Computed values

bixbyite In$_2$O$_3$ in Ia$\bar{3}$, No. 206, nitrogen-hydrogen pair ($\mathrm{N_{O}}$–$\mathrm{H_{i}}$), net spin 0 μB at charge +2 and 1 μB at charge +1, in a metastable form at charge +2
functional: r2SCAN
remark: one charge is never the lowest (negative U); this method missed its lab check
transition level above valence band (+2/+1): 0.26 eV
transition level below conduction band (+2/+1): 1.41 eV

sapphire (Al$_2$O$_3$), hafnium-oxygen pair ($\mathrm{Hf_{Al}}$–$\mathrm{O_{i}}$), charge 0, spin 1/2, about C1 symmetry, nucleus: Al with 6 O at 1.84 to 2.00 Å, 1.84 Å from the atom with the most spin
functional: DD-PBE0 on HSE06 geometries
remark: this charge is never the stable one; the isotropic part lacks core polarization
isotropic ²⁷Al hyperfine coupling a: -17.1 MHz
axial ²⁷Al hyperfine coupling b (A∥ = a + 2b): 0.99 MHz

O-site N with added H close to the a-Al$_2$O$_3$/a-InGaZnO$_4$ interface, 0.6 Å into the amorphous InGaZnO4 from interface 2
functional: HSE06
remark: one site in one model; the passivant doesn't stay bonded at the defect; this method missed its lab check
isotropic N-14 hyperfine coupling of the atom with the most spin (charge state +4): 21.2 MHz

Pd in Fm$\bar{3}$m, No. 225, vacancy-trapped phosphorus, vacancies in equilibrium, under 1 bar of P2, if no compound forms
functional: r2SCAN
remark: not checked against measurements; run without spin, though r2SCAN would give the crystal moments; beyond the dilute limit, so only a formal value
log10 of the solubility in P atoms per host atom (100 °C): 23.0
log10 of the solubility in P atoms per host atom (400 °C): 11.4
log10 of the solubility in P atoms per host atom (800 °C): 6.0

H-terminated InN(0001) apart from the reaction site, reaction B(C2H5)3(g) + NH2* → NH(B(C2H5)2)* + C2H6(g) (exchange with a surface group; the two bonds swap partners) at a surface In atom, H on three top atoms in four, a neighbouring In bears H, 1.30 nm² cell
functional: rev-vdW-DF2//r²SCAN+rVV10
remark: not checked against measurements; the surface rearranged as it relaxed
activation barrier (from an intermediate): 1.31 eV
transition-state energy (relative to the separated reactants): -0.28 eV
reverse barrier (from the adsorbed products): 0.89 eV

gaseous Si(O)HBr, name: bromohydridooxosilicon
functional: G0W0@ωB97X-D3(BJ)//ωB97X-D3(BJ)
binding energy of occupied level 7 (counted from the highest, with levels of like energy grouped): 17.7 eV

gaseous Co(EtCp)(OH), name: (ethylcyclopentadienyl)(hydroxo)cobalt
functional: G0W0@ωB97X-D3(BJ)//ωB97X-D3(BJ)
remark: not checked against measurements
binding energy of occupied level 31 (counted from the highest, with levels of like energy grouped): 17.9 eV
binding energy of occupied level 32 (counted from the highest, with levels of like energy grouped): 18.3 eV
binding energy of occupied level 33 (counted from the highest, with levels of like energy grouped): 20.6 eV
binding energy of occupied level 34 (counted from the highest, with levels of like energy grouped): 22.6 eV
binding energy of occupied level 35 (counted from the highest, with levels of like energy grouped): 24.8 eV
binding energy of occupied level 36 (counted from the highest, with levels of like energy grouped): 27.3 eV

non-crystalline In-Zn oxide of metal composition In:Zn = 1:3, O atom (bonded to 1 In and 3 Zn; to 1 In and 2 Zn without the defect; 3.93 Å from the defect) at interstitial H (charge +1; as a hydroxyl; nearest metals Zn at 2.2 Å, Zn at 2.3 Å, Zn at 2.5 Å, Zn at 2.7 Å and Zn at 2.7 Å)
functional: r2SCAN
remark: not checked against measurements; a learned potential made the glass; without the cell's charged background, about 0.2 eV higher per unit of positive charge; with the core hole its sign may differ
initial-state O 1s binding-energy shift (relative to its element's mean in the defect-free film): -0.43 eV
initial-state O 1s binding-energy shift (relative to the same atom without the defect): 0.17 eV